1. bare W(110), reaction [C2H3O2]* + MoF6 → F* + [C2H3O2]MoF5* at a full inhibitor layer of acetic acid (bound by AcOH → C2H3O2* + ½ H2; 7.4 per nm²), less one molecule per cell,, 1.48 nm² cell, gas at 10 Pa: transition-state theory on optB88-vdW//r²SCAN+rVV10 (remark: not checked against measurements; each molecule is taken to wait as the bound ion; from a constrained structure, not a true saddle; its electronic state is in doubt; the adsorbed precursor is ionized, so this holds only at about one per cell; the final products' energy is unknown; with estimated vibrations) lg(r_net / s⁻¹) per site, competing pathways excluded, T = 250 °C -17.8, lg(r_net / s⁻¹) per site, competing pathways excluded, T = 400 °C -11.2, lg(r_net / s⁻¹) per site, competing pathways excluded, T = 550 °C -8.0
2. clean TiN (100) facet, reaction Mo(NtBu)2(NMe2)2 → Mo(NtBu)2(NMe2)* + NMe2* (Mo(NtBu)2(NMe2)2 = bis(tert-butylimido)bis(dimethylamido)molybdenum) at a full inhibitor layer of 3-hexyne (bound by hexyne → C6H9* + ½ H2; 2.8 per nm²), less one molecule per cell,, surface cell area 1.78 nm², p = 10 Pa: transition-state theory on rev-vdW-DF2//r²SCAN+rVV10 (remark: not checked against measurements; a product has no bond to the surface, and might desorb; from a constrained structure, not a true saddle; the product can fall back, so it assumes a further step that takes 1 s; with estimated vibrations) lg(r_net / s⁻¹) per site, competing pathways excluded, T = 150 °C -19.0, lg(r_net / s⁻¹) per site, competing pathways excluded, T = 250 °C -19.0, lg(r_net / s⁻¹) per site, competing pathways excluded, T = 350 °C -19.0